According to DFT-LDA, cadmium mercury telluride (CdHg$_{3}$Te$_{4}$) (Pm$\bar{3}$m, #221) has a ΔE$_{f}$ of -0.13 eV/atom.

At the DFT (PBE) level, strontium gold silicide (SrAuSi$_{3}$) (I4mm, #107) shows a density of states N(E) averaged over approximately E$_{F}$ ± 0.4 eV of 0.291 states/eV per atom.